Computed values

PdSe5SF2 [P1] was studied in rev-vdW-DF2 (remark: doubtful), where its orientationally averaged effective hole mass (harmonic average) equals 0.761 mₑ.
Pd4CaO8 [R-3m] was studied in DFT-PBEsol, where its E_f equals -0.80 eV atom⁻¹.
BeZn2Se2Te [P3m1] (+2.25% biaxial strain in the (10-10) plane, other dimensions held) was studied in DD-r2SCANH, where its calculated energy band gap equals 1.63 eV.
Co2Fe3Mn2 [Cm] (under +1.8% shear between [010] and [001]) was studied in DFT-PBEsol, where its total magnetic moment per atom equals 1.70 μB per atom.
Within PET-OMat-S (machine-learned potential), La2AsSe [Fmmm] is found to have a bulk modulus B of 65 GPa.
Within DFT-HSE06, W2Ca6N6O [R-3] (at 9 GPa) is found to have a threshold energy for strong absorption (10 per micrometer) of 2.453 eV, a reflectance at 589 nm of 23.14 %, an index of refraction n for 589 nm light of 2.854, a 589 nm extinction coefficient of 0.001, an index of refraction n for 193 nm light of 2.273 and a 193 nm extinction coefficient of 1.406.
Within PET-OMAD-S (machine-learned potential), AlInZrLu [P4mm] is found to have a lowest ω_opt(Γ) (< 0 if imaginary) of 88.09 cm⁻¹.
RbAg3Br6 [Cmmm] (on the lattice of RbAg3Cl6) was studied in WC, where its average DOS within approximately ±0.2 eV of the Fermi level equals 0.324 states/eV per atom.
ordered Cd0.75Mg0.25S0.75Se0.25 [Amm2] was studied in DFT-r2SCAN, where its volume equals 25.6 Å^3/atom.
Within DFT-HSE06, ilmenite SnCdO3 (ε_[1-100] = -1.2%, uniaxial) is found to have a volume of 12.9 Å^3/atom.
Within DFT-PBEsol, NiCo3Yb2Si4 [C222] is found to have a cell length a of 5.385 Å, a unit cell dimension b of 9.724 Å, a cell parameter along the c axis of 5.383 Å, a mass density of 8.175 g/cm³ and an average nearest-neighbor distance ⟨d_NN⟩ of 2.382 Å.
Cs3O4F [I4/mmm] was studied in DFT-PBEsol, where its E_f equals -1.30 eV atom⁻¹.